gas-phase reaction RuO4 + SiH(OSiH3)3 → RuH(O)3(OSi(OSiH3)3), second reactant: a molecular model of a hydride; surface modeled: silica by transition-state theory with Eckart tunneling on r2SCAN-D4//ωB97X-D3(BJ) (remark: not checked against measurements) → log10 k_HPL at 100 °C (k in cm³/molecule/s) -30.9, log10 k_HPL at 200 °C (k in cm³/molecule/s) -27.5, log10 k_HPL at 300 °C (k in cm³/molecule/s) -25.2, log10 k_HPL at 400 °C (k in cm³/molecule/s) -23.6
gas-phase reaction Ru(dmpd)2 + Si(NH2)4 → Ru(NHSi(NH2)3)(dmpd) + Hdmpd, second reactant: a molecular model of an amino group; surface modeled: silicon nitride; Hdmpd: 2,4-dimethyl-1,3-pentadiene, dmpd: 2,4-dimethylpentadienyl by transition-state theory with Eckart tunneling on r2SCAN-D4//ωB97X-D3(BJ) (remark: not checked against measurements) → log10 k_HPL at 100 °C (k in cm³/molecule/s) -23.2, log10 k_HPL at 200 °C (k in cm³/molecule/s) -21.6, log10 k_HPL at 300 °C (k in cm³/molecule/s) -20.6, log10 k_HPL at 400 °C (k in cm³/molecule/s) -19.9
gas-phase oxidative addition Ru(C2H5)Cp(CO) + CH3CH2I → Ru(C2H5)2CpI(CO) by transition-state theory with Eckart tunneling on PBE0-D3(BJ)//ωB97X-D3(BJ) (remark: the same calculation in ωB97M-V missed its lab check on rates; may be far slower at low pressure; backside and radical paths weren't searched) → log10 k_HPL at 100 °C (k in cm³/molecule/s) -29.1, log10 k_HPL at 200 °C (k in cm³/molecule/s) -26.3, log10 k_HPL at 300 °C (k in cm³/molecule/s) -24.3, log10 k_HPL at 400 °C (k in cm³/molecule/s) -23.0
gas-phase oxidative addition Ru(chd)(CO)2 + SiH2Cl2 → Ru(SiH2Cl)(chd)Cl(CO)2, chd: 1,3-cyclohexadiene by transition-state theory with Eckart tunneling on PBE0-D3(BJ)//ωB97X-D3(BJ) (remark: the same calculation in ωB97M-V missed its lab check on rates; part of the path wasn't followed, so the barrier may be higher; overstated, as the saddle lies below the reactants; may be far slower at low pressure) → log10 k_HPL at 100 °C (k in cm³/molecule/s) -14.0, log10 k_HPL at 200 °C (k in cm³/molecule/s) -14.4, log10 k_HPL at 300 °C (k in cm³/molecule/s) -14.7, log10 k_HPL at 400 °C (k in cm³/molecule/s) -14.8
the gas-phase oxygen transfer Ru(chd)(CO)2 + N2O → RuO(chd)(CO)2 + N2, chd: 1,3-cyclohexadiene by transition-state theory with Eckart tunneling on ωB97M-V//ωB97X-D3(BJ) (remark: this method missed its lab check on rates; a lower saddle may exist) → log10 k_HPL at 100 °C (k in cm³/molecule/s) -30.0, log10 k_HPL at 200 °C (k in cm³/molecule/s) -26.5, log10 k_HPL at 300 °C (k in cm³/molecule/s) -24.2, log10 k_HPL at 400 °C (k in cm³/molecule/s) -22.5
the gas-phase ligand exchange Zn(CH3)2 + Zn(C2H5)2 → Zn(C2H5)(CH3) + Zn(C2H5)(CH3) by transition-state theory with Eckart tunneling on r2SCAN-D4//ωB97X-D3(BJ) (remark: not checked against measurements) → log10 k_HPL at 100 °C (k in cm³/molecule/s) -15.8, log10 k_HPL at 200 °C (k in cm³/molecule/s) -15.6, log10 k_HPL at 300 °C (k in cm³/molecule/s) -15.4, log10 k_HPL at 400 °C (k in cm³/molecule/s) -15.2
gas-phase abstraction Ni(tmeda)Cl2 + CH3 → Ni(CH3N(CH2)CH2CH2N(CH3)CH3)Cl2 + CH4, tmeda: tetramethylethylenediamine by transition-state theory with Eckart tunneling on PW6B95-D3(BJ)//ωB97X-D3(BJ) (remark: not checked against measurements; spin-contaminated) → log10 k_HPL at 100 °C (k in cm³/molecule/s) -26.8, log10 k_HPL at 200 °C (k in cm³/molecule/s) -24.3, log10 k_HPL at 300 °C (k in cm³/molecule/s) -22.6, log10 k_HPL at 400 °C (k in cm³/molecule/s) -21.3
gas-phase reaction HCl + cyclo[NHSiH2NHSiH2] → NH2SiH2NHSiH2Cl, second reactant: a molecular model of a silazane ring of two Si; surface modeled: silicon nitride by transition-state theory with Eckart tunneling on r2SCAN-D4//ωB97X-D3(BJ) (remark: not checked against measurements; a structure keeps a stray imaginary mode) → log10 k_HPL at 100 °C (k in cm³/molecule/s) -16.1, log10 k_HPL at 200 °C (k in cm³/molecule/s) -15.5, log10 k_HPL at 300 °C (k in cm³/molecule/s) -15.1, log10 k_HPL at 400 °C (k in cm³/molecule/s) -14.9
gas-phase reaction Si(CH3)3(OCH3) + HOSiH2OSiH2OH → Si(CH3)3(OSiH2OSiH2OH) + CH3OH, second reactant: a molecular model of a pair of neighbouring silanols; surface modeled: silica by transition-state theory with Eckart tunneling on ωB97M-V//ωB97X-D3(BJ) (remark: not checked against measurements; a proton relay through the neighboring OH wasn't searched, and can be far lower) → log10 k_HPL at 100 °C (k in cm³/molecule/s) -29.6, log10 k_HPL at 200 °C (k in cm³/molecule/s) -26.9, log10 k_HPL at 300 °C (k in cm³/molecule/s) -25.1, log10 k_HPL at 400 °C (k in cm³/molecule/s) -23.9
gas-phase ligand exchange Pt(acac)2 + BH3 → PtH(acac) + BH2OC(CH3)(CHC(CH3)(O)), acac: acetylacetonate by transition-state theory with Eckart tunneling on PW6B95-D3(BJ)//ωB97X-D3(BJ) (remark: not checked against measurements; the pair may be trapped as a complex) → log10 k_HPL at 100 °C (k in cm³/molecule/s) -17.0, log10 k_HPL at 200 °C (k in cm³/molecule/s) -16.2, log10 k_HPL at 300 °C (k in cm³/molecule/s) -15.7, log10 k_HPL at 400 °C (k in cm³/molecule/s) -15.3
ligand redistribution Ni(CH2CHCH2)2(g) + AlCl3(g) → Ni(CH2CHCH2)Cl(g) + Al(CH2CHCH2)Cl2(g) by transition-state theory with Eckart tunneling on PBE0-D3(BJ)//ωB97X-D3(BJ) (remark: not checked against measurements; in ωB97M-V at 300 °C it's limited by the products' separation, so only an upper bound; a lower saddle may exist; overstated, as the saddle lies below the reactants) → log10 k_HPL at 100 °C (k in cm³/molecule/s) -22.4, log10 k_HPL at 200 °C (k in cm³/molecule/s) -19.2, log10 k_HPL at 300 °C (k in cm³/molecule/s) -17.1, log10 k_HPL at 400 °C (k in cm³/molecule/s) -15.6
the gas-phase reaction SiCl(CH3)3 + Si(NH2)3 → Si(CH3)3 + SiCl(NH2)3, second reactant: a molecular model of a K centre, which is a threefold Si with an unpaired electron; surface modeled: silicon nitride by transition-state theory with Eckart tunneling on ωB97M-V//ωB97X-D3(BJ) (remark: not checked against measurements) → log10 k_HPL at 100 °C (k in cm³/molecule/s) -23.5, log10 k_HPL at 200 °C (k in cm³/molecule/s) -21.7, log10 k_HPL at 300 °C (k in cm³/molecule/s) -20.6, log10 k_HPL at 400 °C (k in cm³/molecule/s) -19.8
gas-phase reaction Hf(CH3O)(MeCp)2(CH3) + C6H5OH → Hf(OC6H5)(MeCp)2(CH3) + CH3OH, second reactant: a molecular model of a phenolic hydroxyl; surface modeled: an oxidised carbon mask, or a resist by transition-state theory with Eckart tunneling on PBE0-D3(BJ)//ωB97X-D3(BJ) (remark: not checked against measurements; overstated, as the saddle lies below the reactants) → log10 k_HPL at 100 °C (k in cm³/molecule/s) -16.1, log10 k_HPL at 200 °C (k in cm³/molecule/s) -16.3, log10 k_HPL at 300 °C (k in cm³/molecule/s) -16.4, log10 k_HPL at 400 °C (k in cm³/molecule/s) -16.5
the gas-phase abstraction InCl3 + SiH3 → InCl2 + SiH3Cl by transition-state theory with Eckart tunneling on PW6B95-D3(BJ)//ωB97X-D3(BJ) (remark: overstated, as the saddle lies below the reactants) → log10 k_HPL at 100 °C (k in cm³/molecule/s) -9.4, log10 k_HPL at 200 °C (k in cm³/molecule/s) -9.6, log10 k_HPL at 300 °C (k in cm³/molecule/s) -10.0, log10 k_HPL at 400 °C (k in cm³/molecule/s) -10.4
gas-phase ligand exchange Rh(C2H4)2Cp + AlH3 → RhH(C2H4)2 + AlH2Cp by transition-state theory with Eckart tunneling on ωB97M-V//ωB97X-D3(BJ) (remark: not checked against measurements) → log10 k_HPL at 100 °C (k in cm³/molecule/s) -19.0, log10 k_HPL at 200 °C (k in cm³/molecule/s) -17.0, log10 k_HPL at 300 °C (k in cm³/molecule/s) -16.4, log10 k_HPL at 400 °C (k in cm³/molecule/s) -16.0
vapor-phase abstraction reaction of GeH4 with hydrogen atoms producing GeH3 and H2 by transition-state theory with Eckart tunneling on CCSD(T)//ωB97X-D3(BJ) (remark: this method's rates of abstraction were about tenfold off measurements; its basis overbinds saddles with such heavy atoms, so the barrier is probably too low) → log10 k_HPL at 100 °C (k in cm³/molecule/s) -11.4, log10 k_HPL at 200 °C (k in cm³/molecule/s) -11.0, log10 k_HPL at 300 °C (k in cm³/molecule/s) -10.7, log10 k_HPL at 400 °C (k in cm³/molecule/s) -10.5
the gas-phase reaction MoH2Cp2 + Si(OH)(NH2)3 → MoH2(OSi(NH2)3)Cp + CpH, second reactant: a molecular model of a silanol on nitride; surface modeled: silicon nitride by transition-state theory with Eckart tunneling on PW6B95-D3(BJ)//ωB97X-D3(BJ) (remark: not checked against measurements) → log10 k_HPL at 100 °C (k in cm³/molecule/s) -38.8, log10 k_HPL at 200 °C (k in cm³/molecule/s) -34.1, log10 k_HPL at 300 °C (k in cm³/molecule/s) -31.1, log10 k_HPL at 400 °C (k in cm³/molecule/s) -28.9
the gas-phase silylation MoH2Cp2 + Si2H6 → MoH(SiH3)Cp2 + SiH4 by transition-state theory with Eckart tunneling on ωB97M-V//ωB97X-D3(BJ) (remark: not checked against measurements; a lower saddle may exist) → log10 k_HPL at 100 °C (k in cm³/molecule/s) -40.7, log10 k_HPL at 200 °C (k in cm³/molecule/s) -35.1, log10 k_HPL at 300 °C (k in cm³/molecule/s) -31.4, log10 k_HPL at 400 °C (k in cm³/molecule/s) -28.8
the gas-phase protolysis MoF5 + HI → MoF4I + HF by transition-state theory with Eckart tunneling on CCSD(T)//ωB97X-D3(BJ) (remark: the same calculation in ωB97M-V missed its lab check on rates; its basis overbinds saddles with such heavy atoms, so the barrier is probably too low) → log10 k_HPL at 100 °C (k in cm³/molecule/s) -15.4, log10 k_HPL at 200 °C (k in cm³/molecule/s) -15.0, log10 k_HPL at 300 °C (k in cm³/molecule/s) -14.7, log10 k_HPL at 400 °C (k in cm³/molecule/s) -14.5
the gas-phase insertion BBr3 + SiCl2 → BBr2SiBrCl2 by transition-state theory with Eckart tunneling on ωB97M-V//ωB97X-D3(BJ) (remark: this method missed its lab check on rates; overstated, as the saddle lies below the reactants; may be far slower at low pressure) → log10 k_HPL at 100 °C (k in cm³/molecule/s) -14.3, log10 k_HPL at 200 °C (k in cm³/molecule/s) -14.3, log10 k_HPL at 300 °C (k in cm³/molecule/s) -14.4, log10 k_HPL at 400 °C (k in cm³/molecule/s) -14.4
formation of MoH(SiH3)Cl4 from MoCl4 and SiH4 by gas-phase oxidative addition by transition-state theory with Eckart tunneling on ωB97M-V//ωB97X-D3(BJ) (remark: this method missed its lab check on rates; part of the path wasn't followed, so the barrier may be higher; needs a change of spin, so may be far slower; may be far slower at low pressure; a path in another spin may be far faster) → log10 of the high-pressure-limit rate constant (cm³ molecule⁻¹ s⁻¹) for the singlet pathway at 100 °C -33.5, log10 of the high-pressure-limit rate constant (cm³ molecule⁻¹ s⁻¹) for the singlet pathway at 200 °C -29.2, log10 of the high-pressure-limit rate constant (cm³ molecule⁻¹ s⁻¹) for the singlet pathway at 300 °C -26.4, log10 of the high-pressure-limit rate constant (cm³ molecule⁻¹ s⁻¹) for the singlet pathway at 400 °C -24.4
gas-phase reaction of NbF5 with (CH3)2NNH2 to form Nb(CH3N(CH3)NH)F4 by proton transfer and HF elimination by transition-state theory with Eckart tunneling on ωB97M-V//ωB97X-D3(BJ) (remark: this method missed its lab check on rates; the pair may be trapped as a complex) → log10 k_HPL at 100 °C (k in cm³/molecule/s) -15.6, log10 k_HPL at 200 °C (k in cm³/molecule/s) -15.5, log10 k_HPL at 300 °C (k in cm³/molecule/s) -15.4, log10 k_HPL at 400 °C (k in cm³/molecule/s) -15.3
gas-phase reaction TaBr5 + CH3OH → Ta(CH3O)Br4 + HBr by transition-state theory with Eckart tunneling on r2SCAN-D4//ωB97X-D3(BJ) (remark: the same calculation in ωB97M-V missed its lab check on rates; overstated, as the saddle lies below the reactants) → log10 k_HPL at 100 °C (k in cm³/molecule/s) -12.1, log10 k_HPL at 200 °C (k in cm³/molecule/s) -12.5, log10 k_HPL at 300 °C (k in cm³/molecule/s) -12.7, log10 k_HPL at 400 °C (k in cm³/molecule/s) -12.9
gas-phase conversion of WOF4 to WO(SiH3)F3 via silylation by SiH4 with release of HF by transition-state theory with Eckart tunneling on PBE0-D3(BJ)//ωB97X-D3(BJ) (ωB97X-V for some structures) (remark: not checked against measurements) → log10 k_HPL at 100 °C (k in cm³/molecule/s) -37.1, log10 k_HPL at 200 °C (k in cm³/molecule/s) -31.9, log10 k_HPL at 300 °C (k in cm³/molecule/s) -28.5, log10 k_HPL at 400 °C (k in cm³/molecule/s) -26.0
formation of Rh(NH2)2Cl(PF3) from RhCl(PF3) and N2H4 by gas-phase oxidative addition by transition-state theory with Eckart tunneling on r2SCAN-D4//ωB97X-D3(BJ) (remark: the same calculation in ωB97M-V missed its lab check on rates; needs a change of spin, so may be far slower; may be far slower at low pressure; a path in another spin may be far faster) → common logarithm of the limiting high-pressure second-order rate constant in cm³/(molecule·s) at 100 °C via the triplet pathway -14.1, common logarithm of the limiting high-pressure second-order rate constant in cm³/(molecule·s) at 200 °C via the triplet pathway -14.1, common logarithm of the limiting high-pressure second-order rate constant in cm³/(molecule·s) at 300 °C via the triplet pathway -14.0, common logarithm of the limiting high-pressure second-order rate constant in cm³/(molecule·s) at 400 °C via the triplet pathway -13.9
gas-phase reaction HfI4 + C6H5OH → Hf(OC6H5)I3 + HI, second reactant: a molecular model of a phenolic hydroxyl; surface modeled: an oxidised carbon mask, or a resist by transition-state theory with Eckart tunneling on r2SCAN-D4//ωB97X-D3(BJ) (remark: not checked against measurements) → log10 k_HPL at 100 °C (k in cm³/molecule/s) -15.5, log10 k_HPL at 200 °C (k in cm³/molecule/s) -15.3, log10 k_HPL at 300 °C (k in cm³/molecule/s) -15.1, log10 k_HPL at 400 °C (k in cm³/molecule/s) -15.0
gas-phase oxidative addition Ru(CH3)Cp(CO) + SiH2Cl2 → Ru(SiH2Cl)(CH3)CpCl(CO) by transition-state theory with Eckart tunneling on PBE0-D3(BJ)//ωB97X-D3(BJ) (remark: the same calculation in ωB97M-V missed its lab check on rates; part of the path wasn't followed, so the barrier may be higher; overstated, as the saddle lies below the reactants; may be far slower at low pressure; the pair may be trapped as a complex) → log10 k_HPL at 100 °C (k in cm³/molecule/s) -9.8, log10 k_HPL at 200 °C (k in cm³/molecule/s) -10.8, log10 k_HPL at 300 °C (k in cm³/molecule/s) -11.7, log10 k_HPL at 400 °C (k in cm³/molecule/s) -12.3
gas-phase reaction Al(CH3)3 + cyclo[OSiH2OSiH2OSiH2OSiH2] → Al(OSiH2OSiH2OSiH2OSiH2CH3)(CH3)2, second reactant: a molecular model of a siloxane ring of four Si; surface modeled: silica by transition-state theory with Eckart tunneling on PW6B95-D3(BJ)//ωB97X-D3(BJ) (remark: not checked against measurements) → log10 k_HPL at 100 °C (k in cm³/molecule/s) -19.1, log10 k_HPL at 200 °C (k in cm³/molecule/s) -18.4, log10 k_HPL at 300 °C (k in cm³/molecule/s) -17.9, log10 k_HPL at 400 °C (k in cm³/molecule/s) -17.5
vapor-phase abstraction reaction of TaF5 with hydrogen atoms producing TaF4 and HF by transition-state theory with Eckart tunneling on CCSD(T)//ωB97X-D3(BJ) (remark: not checked against measurements; strong spin-orbit coupling is left out; its basis overbinds saddles with such heavy atoms, so the barrier is probably too low) → log10 k_HPL at 100 °C (k in cm³/molecule/s) -21.8, log10 k_HPL at 200 °C (k in cm³/molecule/s) -19.4, log10 k_HPL at 300 °C (k in cm³/molecule/s) -17.8, log10 k_HPL at 400 °C (k in cm³/molecule/s) -16.7
the gas-phase silylation RhCl(PF3)2 + Si2H6 → Rh(SiH3)(PF3)2 + SiH3Cl by transition-state theory with Eckart tunneling on PBE0-D3(BJ)//ωB97X-D3(BJ) (remark: not checked against measurements; in ωB97M-V at 300 °C it's limited by collisions, so only an upper bound; a far lower saddle may exist; overstated, as the saddle lies below the reactants) → log10 k_HPL at 100 °C (k in cm³/molecule/s) -9.5, log10 k_HPL at 200 °C (k in cm³/molecule/s) -9.5, log10 k_HPL at 300 °C (k in cm³/molecule/s) -9.4, log10 k_HPL at 400 °C (k in cm³/molecule/s) -9.4
NbCl5 + CH3 → NbCl4 + CH3Cl (abstraction, gas phase) by transition-state theory with Eckart tunneling on PW6B95-D3(BJ)//ωB97X-D3(BJ) (remark: not checked against measurements) → log10 k_HPL at 100 °C (k in cm³/molecule/s) -13.6, log10 k_HPL at 200 °C (k in cm³/molecule/s) -13.4, log10 k_HPL at 300 °C (k in cm³/molecule/s) -13.2, log10 k_HPL at 400 °C (k in cm³/molecule/s) -13.0
gas-phase CH3OH activation by Ir(acac)(CO) via oxidative addition to form IrH(CH3O)(acac)(CO), acac: acetylacetonate by transition-state theory with Eckart tunneling on PBE0-D3(BJ)//ωB97X-D3(BJ) (remark: the same calculation in ωB97M-V missed its lab check on rates; overstated, as the saddle lies below the reactants; may be far slower at low pressure) → log10 k_HPL at 100 °C (k in cm³/molecule/s) -9.4, log10 k_HPL at 200 °C (k in cm³/molecule/s) -9.5, log10 k_HPL at 300 °C (k in cm³/molecule/s) -10.1, log10 k_HPL at 400 °C (k in cm³/molecule/s) -10.7